Calculated properties

Calculations on a carbon substitutional on aluminum neighboring a zinc substitutional on aluminum (C_Al–Zn_Al) in α-Al2O3 (charge state 0) with r²SCAN yield a net Bader charge of one oxygen atom located 0.9 Å from the centre of the defect of -1.34 e, a net Bader charge of one oxygen atom located 1.9 Å from the centre of the defect of -1.39 e, a net Bader charge of one oxygen atom located 2.0 Å from the centre of the defect of -1.63 e, a net Bader charge of one oxygen atom located 2.2 Å from the centre of the defect of -1.60 e, an O QTAIM charge (single atom, 2.7 Å from the defect centre, lower-valued of 2 site types there) of -1.62 e and a Bader charge of one O atom 2.7 Å from the defect center (higher value of the 2 types at that distance) of -1.41 e.
With r²SCAN on r²SCAN+rVV10 geometries, we obtain for an O atom (in C7H8OSi; bonded to C and Si; accepting an H bond from O) of the adsorbed product of the step O-H* + O-SiPh(OMe)2* → (O)2SiPh(OMe)* + MeOH (earlier: SiPh(OMe)3 binds at O-H and loses OMe as MeOH) on a-SiO2 functionalized with OH at 4.1 groups/nm² (adsorbate coverage of 0.69 per nm²) (remark: one small patch, and a learned potential made the glass; the surface is metastable, as it has a lower form; the product may have lower forms) a Bader charge on O in the ground state of -1.39 e, a final-state Bader charge of O, including the core-hole charge of -0.79 e and an increase in the adsorbate's Bader electron population with the core hole (an overestimate of the charge transfer) of 0.11.
With r²SCAN on r²SCAN+rVV10 geometries, we obtain for a surface O atom (bonded to 2 Zn, and to Zr of the adsorbate; accepting an H bond from O; 1.7 Å below the adsorbate-free surface's top heavy atom) beside intact adsorbed ZrCl4 on amorphous InGaZnO4 with 6.9 OH per nm² (coverage 0.86 per nm²) (remark: one small patch, and a learned potential made the glass; the surface is metastable, as it has a lower form; a bond of the surface opens) a Bader charge on O in the ground state of -1.26 e and a final-state Bader charge of O, including the core-hole charge of -0.79 e.
Calculations on silver in an interstitial position (Ag_i) in monoclinic HfO2 (charge +1, atom: O with 3 Hf at 2.12 to 2.19 Å and 1 Ag at 2.13 Å, 2.1 Å from the defect) with r²SCAN yield a ground-state Bader charge of O of -1.25 e and a defect-induced change in the Bader charge on oxygen of 0.04 e.